Simulation summary

Crystal & Symmetry & Theory & Result \\
\hline
tetragonal Ca2Rh5Ga2Ge & P4/mbm, No. 127 & r²SCAN & ⟨V_Bader⟩(Ca) 12.4 Å^3; ⟨V_Bader⟩(Rh) 19.8 Å^3; ⟨V_Bader⟩(Ga) 12.5 Å^3; ⟨V_Bader⟩(Ge) 14.0 Å^3 \\
monoclinic SrMnOSe & P2_1/m, No. 11 & r²SCAN & ⟨V_Bader⟩(Sr) 19.5 Å^3; ⟨V_Bader⟩(Mn) 14.1 Å^3; ⟨V_Bader⟩(O) 17.5 Å^3; ⟨V_Bader⟩(Se) 38.1 Å^3 \\